First-principles data

formula	symmetry	system	functional	remark	smallest-magnitude principal value of the ⁶⁹Ga hyperfine tensor [MHz]	intermediate-magnitude principal value of the ⁶⁹Ga hyperfine tensor [MHz]	gallium-69 hyperfine parameter along the principal axis of strongest coupling [MHz]
wurtzite GaN	P63mc	vacancy of N next to interstitial H, charge +1, spin 1/2, about Cs symmetry, nucleus: Ga with 1 H at 1.79 Å and 3 N at 1.90 to 1.91 Å, 3.46 Å from the atom with the most spin	HSE	this charge is never the stable one; the isotropic part lacks core polarization	89.0	90.3	117
InGaZnO4	P2/m	vacancy of Ga, Ga and Zn ordered in rows, charge -2, spin 1/2, about Cs symmetry, nucleus: Ga with 5 O at 1.81 to 2.15 Å, 2.15 Å from the atom with the most spin	HSE	this charge is never the stable one; a lower, rearranged state exists; the state is in doubt; the isotropic part lacks core polarization	-52.4	-53.2	-55.3
monoclinic gallia	-	point defect $\mathrm{O_{i}}$, charge +1, spin 1/2, about C1 symmetry, nucleus: Ga with 4 O at 1.83 to 1.88 Å, 2.84 Å from the atom with the most spin	HSE	the isotropic part lacks core polarization	-6.48	-7.19	-7.43